Simulation summary

We ran TPSS on ordered In₀.₂Al₀.₈Sb [No. 82] (remark: doubtful: it includes the strain energy of another functional's geometry) and found that its formation energy per atom is -0.12 eV/atom.
We ran vdW-DF2 on Be₃Se₅Zn₂ [No. 160] (remark: doubtful: it includes the strain energy of another functional's geometry) and found that its formation energy per atom is -0.73 eV/atom.
When CsI₆In₂La [No. 146] is calculated with r²SCAN+D3(BJ) (remark: doubtful: it includes the strain energy of another functional's geometry), the formation energy per atom is -1.45 eV/atom.
When SeTe₂Ti₃ [No. 155] is calculated with r2SCAN, the formation energy per atom is -0.86 eV/atom.
When HfMoP₃Ta [No. 146] is calculated with r2SCAN, the formation energy per atom is -1.00 eV/atom.
When GaPt₂Sc [No. 119] is calculated with MACE-MPA-0 (machine-learned potential), the formation energy per atom is -0.95 eV/atom.
When Ba₄PdPtSr₆ [No. 12] is calculated with r2SCAN, the formation energy per atom is -0.30 eV/atom.
When ZrAg2 [I4/mmm] is calculated with r2SCAN, the formation energy per atom is -0.04 eV/atom.
When ordered PtTe₀.₅S₀.₅Se [No. 12] is calculated with r2SCAN (remark: doubtful: it includes the strain energy of another functional's geometry), the formation energy per atom is -0.41 eV/atom.
We ran r2SCAN on AlGe₂InLa [No. 156] and found that its formation energy per atom is -0.47 eV/atom.
When ordered Cd₀.₂₅Hg₀.₇₅SnS [No. 8] is calculated with r2SCAN (remark: doubtful: it includes the strain energy of another functional's geometry), the formation energy per atom is -0.23 eV/atom.
We ran r2SCAN on TiRu2P2 [I4/mmm] and found that its formation energy per atom is -0.73 eV/atom.
When PtRuW₂ [No. 123] is calculated with r2SCAN, the formation energy per atom is -0.15 eV/atom.
We ran LDA on InN₃Sc₂ [No. 47] (remark: doubtful: it includes the strain energy of another functional's geometry) and found that its formation energy per atom is -1.56 eV/atom.
We ran r2SCAN on Al₃CoGe₂Sc₃ [No. 189] and found that its formation energy per atom is -0.78 eV/atom.
We ran PET-MAD-S 1.6 (machine-learned potential) on Br₂HK [No. 140] and found that its formation energy per atom is -1.24 eV/atom.
When La2Zn2Sn [Immm] is calculated with PBEsol, the formation energy per atom is -0.48 eV/atom.
We ran r2SCAN on ordered In₀.₅Ga₀.₅Y₂Sb₃ [No. 8] and found that its formation energy per atom is -0.70 eV/atom.
When BaInNi [No. 187] is calculated with LDA, the formation energy per atom is -0.14 eV/atom.
We ran r²SCAN+rVV10 on ordered PtSe₀.₇₅S₀.₂₅ [No. 121] (remark: doubtful: it includes the strain energy of another functional's geometry) and found that its formation energy per atom is -0.38 eV/atom.
We ran SCAN on CaNaP [No. 189] (remark: doubtful: it includes the strain energy of another functional's geometry) and found that its formation energy per atom is -0.96 eV/atom.
We ran MS2 on Pt₂Ta [No. 71] (remark: doubtful: it includes the strain energy of another functional's geometry) and found that its formation energy per atom is -0.75 eV/atom.
When B₄TiV [No. 191] is calculated with OFR2, the formation energy per atom is -0.90 eV/atom.
When AgLaScY [No. 99] is calculated with PBEsol, the formation energy per atom is -0.12 eV/atom.
We ran SevenNet-l3i5 (machine-learned potential) on RuTa₂W [No. 225] and found that its formation energy per atom is -0.29 eV/atom.
We ran PET-OMat-S (machine-learned potential) on AgAuGaPd [No. 119] and found that its formation energy per atom is -0.24 eV/atom.
We ran r2SCAN on LuScNb2O8 [Cm] and found that its formation energy per atom is -3.34 eV/atom.
We ran LDA on AuC₂SiTi₄ [No. 187] and found that its formation energy per atom is -0.81 eV/atom.
We ran LDA on Ga₂SSe₂ [No. 44] and found that its formation energy per atom is -0.61 eV/atom.
We ran r²SCAN+D3(BJ) on O₅SSbScZn₂ [No. 1] (remark: doubtful: it includes the strain energy of another functional's geometry) and found that its formation energy per atom is -1.94 eV/atom.
When ordered GeS₁.₇₅Te₀.₂₅ [No. 6] is calculated with PET-MAD-S 1.6 (machine-learned potential) (remark: doubtful: it includes the strain energy of another functional's geometry), the formation energy per atom is -0.23 eV/atom.
When TaAg [P4/mmm] is calculated with RPA@r²SCAN, the formation energy per atom is 0.42 eV/atom.